DFT results

Task: estimate the rev-vdW-DF2 result for adsorbed TiCl$_{2}$ on N/Ti-terminated TiN(100).
Answer: shortest Ti–N bond length between adsorbate and surface 1.88 Å, minimum Ti(ads)-Ti(surf) bond distance 2.96 Å, shortest Cl–Ti bond length between adsorbate and surface 2.64 Å and d(Ti–Cl) in the adsorbate 2.30 Å